Crystal & Space group & Case & Theory & Remark & Result \\
\hline
wurtzite GaN & P63mc & B on Ga's site next to Ca on Ga's site, charge -1, Cs symmetry, local vibrational mode: the 5th highest of 8 found about its light atoms, mostly of atoms other than the defect's B, in a phonon gap & DFT (r2SCAN) & the structure may be metastable in r2SCAN & fraction of the mode's kinetic energy on one N atom 1.46 Å from the defect B atom 0.48; fractional contribution to the mode's kinetic energy from the larger contributor of 2 nitrogen atoms 1.56 Å from the defect's boron 0.12; proportion of the vibrational mode's kinetic energy carried by an N neighbour 1.56 Å away from the B of the defect (lesser share of 2 such neighbours) 0.11; fraction of the mode's kinetic energy on a nearby Ca atom 0.07; fraction of the mode's kinetic energy on a nearby N atom 0.02 \\
amorphous SiO2 with an OH coverage of 4.1 nm⁻² & - & etch step (*O)3SiF + HF(g) → (*O)2SiF2 + *OH (HF breaking the Si-O back bond), initial bond lengths at one Si site: Si–F 1.59 Å, Si–O 1.60, 1.63, 1.63 Å, cell area 1.45 nm² & r2SCAN+rVV10 & not checked against measurements; one patch of a glass that a learned potential made; one site of one small amorphous model; the reference surface relaxed to a lower form; the surface is metastable, as it has a lower form & adsorption energy of the reactant in the initial state, negative when bound -0.69 eV \\
interstitial H near the interface of amorphous Al2O3 on SnO(001) & - & in SnO, 0.0 Å from interface 1, +1 charge state attached to 1 O, -1 charge state attached to 1 Sn & r2SCAN+rVV10 & one site in one model; shallow levels aren't counted; its depth differs with its charge & q (E_VBM ≤ E_F ≤ E_CBM, SnO) 1 e \\
As-site O near the Al2O3/In0.5Ga0.5As(001) interface with arsenic-terminated In0.5Ga0.5As & - & interface 1, upper (001) surface of In0.5Ga0.5As, As-terminated, adjoining Al2O3: site 4.4 Å within In0.5Ga0.5As, bonded to 2 Ga + 2 In & TASK & one site in one model; a metastable level in HSE06; the same calculation in HSE06 missed its lab check & thermodynamic charge transition level ε(+1/0) referenced to the In0.5Ga0.5As valence band maximum 0.65 eV \\
the reaction O2* → 2 O* on Ir(111) precovered with 3.1 acac per nm² & - & 1.61 nm² cell, acac: acetylacetonate & RPBE//rev-vdW-DF2 & the layer has a lower arrangement that the search missed; counts from the reactant's rearranged layer; the search may have missed a lower arrangement of the layer; any barrier to entering the layer is left out & saddle-point energy with respect to the gaseous reactant -0.21 eV \\
the reaction Ru(Me-amd)2(CO)2* + O* → Ru(CH3NC(CH3)NCH2)(Me-amd)(CO)2* + OH* on Ru(0001) precovered with 5.0 O per nm² & - & 1.59 nm² cell, Me-amd: N,N'-dimethylacetamidinate & harmonic transition-state theory on RPBE//rev-vdW-DF2 & may be too fast, as any rise to the separated fragments isn't counted & base-10 logarithm of the per-site forward rate constant in s⁻¹ at 200 °C and unit coverages -2.3; base-10 logarithm of the per-site forward rate constant in s⁻¹ at 300 °C and unit coverages 0.3; base-10 logarithm of the per-site forward rate constant in s⁻¹ at 400 °C and unit coverages 2.1 \\
mono-H-terminated diamond(100)-(2×1) with one H per dimer atom & - & etch step (*C)2(*CH)CH + H2O(g) → (*C)2(*CH)C(OH) + H2(g) (H2O replacing H), 1.01 nm² slab model & HSE06-D3(BJ)//r2SCAN+rVV10 & its k-points omit Γ, so the gap may be too wide & theoretical E_gap (thin slab, incl. surface states, before reaction) 4.62 eV; E_HOMO − E_vac of the slab before reaction -5.11 eV; energy of the lowest unoccupied state of the initial slab, referenced to vacuum -0.49 eV; theoretical energy gap E_g of the thin slab with its surface states at the transition state 0.97 eV; theoretical electronic gap of the thin product slab (surface states included, no gas-phase products present) 4.61 eV; highest occupied energy level of the slab relative to vacuum after the reaction step and removal of any gaseous product -5.19 eV \\
amorphous Al2O3 capped with amorphous ZrO2 & - & Zr atom (bonded to 5 O at 2.03 to 2.14 Å; 2.1 Å from the defect's centre; 0.9 Å into the amorphous ZrO2 from the interface) at an O vacancy (charge 0; 1.9 Å into the amorphous ZrO2 from the interface) in a stack & HSE06 ΔSCF & atoms' shifts narrowly missed their lab check; one small model of the interface & Zr 3d binding energy shift relative to the average inside the defect-free amorphous ZrO2 -1.17 eV \\
zinc-blende AlAs & F-43m & Ti on Al's site, net spin 1 μB at charge 0 and 2 μB at charge -1 & hybrid DFT (HSE06) & such barriers missed their lab check, and real ones can be far lower & E_b,n (classical, CC diagram, q = 0 before capture) 0.15 eV; Marcus electron-capture barrier, q = 0 0.14 eV \\
Si & - & Se at a substitutional site next to Te at a substitutional site, spin state with total moment 1 μB for defect charge +1 and 0 μB for defect charge 0 & DFT (r2SCAN) & depends on the cell's size; such barriers missed their lab check, and real ones can be far lower & E_b,n (classical, CC diagram, q = +1 before capture) 0.13 eV; Marcus electron-capture barrier, q = +1 0.09 eV \\
cubic Y2O3 & Ia-3 & Ge on Y's site next to a vacancy of O, charge +3, on the Y site with 6 O at 2.25 to 2.33 Å, atom: Y with 5 O at 2.12 to 2.43 Å, 2.5 Å from the defect & HSE06 ΔSCF on r2SCAN geometries & such values missed their lab check, which had only other elements & ΔE_B(Y 3d) relative to the same site in the perfect lattice 1.22 eV; Y 3d XPS chemical shift vs. the mean of all yttrium sites in the defect-free crystal 1.30 eV \\
bixbyite In2O3 & Ia-3, #206 & Ga incorporated on the In sublattice next to an In vacancy, at In sites with 6 O neighbors (average 2.19 Å) and 6 O neighbors (average 2.19 Å), spin moment 1 μB in the -2 charge state and 0 μB in the -3 charge state, with the -3 charge state in a metastable structure & DD-r2SCAN & one charge is never the lowest (negative U) & mass-weighted displacement ΔQ between charge states -2 and -3 3.54 amu^½ Å; ΔR_max between charge states -2 and -3 0.22 angstrom \\